Calculated properties

We ran HSE06 on a slab model of the (11-20) surface of Ba$_{2}$MgAu$_{6}$Al (film thickness ~10 Å, plane indexed on the ordered lattice) and found that its DOS near E$_{F}$ (about ±0.2 eV) is 0.338 states/eV per atom.
We ran HSE06 on the (100) surface of AgZnAsO4 [I-4] (7.5 Å film) and found that its IP is 7.5 eV.